We ran r²SCAN on Ta3W2SiB2(0 0 1) in I4cm and found that its surface energy per unit area is 3.2 J/m².

When SrHfO3 (010) covered by TiN (100) is calculated with r2SCAN+rVV10, the shortest interatomic distance across the interface is 2.13 Å and the interface dipole Δ is 0.337 eV.

We ran r2SCAN+rVV10 on B6O (01-12) covered by Cu (110) and found that its shortest interatomic distance across the interface is 1.93 Å and its interface dipole Δ is -0.288 eV.

When HgCd2ZnS4 in Pmn2_1 is calculated with r²SCAN, the bulk elastic modulus is 64 GPa.

We ran r2SCAN+rVV10 with HSE06 band edges on a rhombohedral Al2O3 (0001)/GeSb2Te4 (0001) stack and found that its VBO (Al2O3 − GeSb2Te4) is -2.97 eV and its CBO (Al2O3 − GeSb2Te4) is 5.00 eV.

When AlSb (100) covered by LaNi2 (111), coincidence cell 4 is calculated with r2SCAN+rVV10, the shortest interatomic distance across the interface is 2.31 Å and the interface dipole Δ is -1.14 eV.

We ran r2SCAN+rVV10 on LaSn3 (111) covered by Ca (111) and found that its separation work is 1.46 J/m², its shortest interatomic distance across the interface is 3.17 Å and its contact potential difference is -0.565 eV.

When a cubic CdS (110)/CdTe (110) stack is calculated with r2SCAN+rVV10 with HSE06 band edges, the VBO (CdS − CdTe) is -0.715 eV and the CBO (CdS − CdTe) is 0.103 eV. Measurements on the interface of CdTe with CdS find a valence band offset of 0.94 eV (in size) and a conduction band offset of 0.03 eV (CdTe's edge is the higher, approximate, actual solar-cell interface).